r2SCAN run on Sc4Zr2Co2N [C2/m] finished: enthalpy of formation = -0.57 eV atom⁻¹
r2SCAN run on CdZnTe2 [P-4m2] finished: mean atomic volume = 31.8 Å³ per atom